[r2SCAN] 4H-carborundum in P63mc, Pt at an interstitial site, 4H, q = 0: q_Bader(Si) for one atom 3.2 Å from the defect center = 2.71 e, q_Bader(Si) for one atom 3.5 Å from the defect center = 2.76 e, q_Bader(C) for one atom 3.8 Å from the defect center = -2.76 e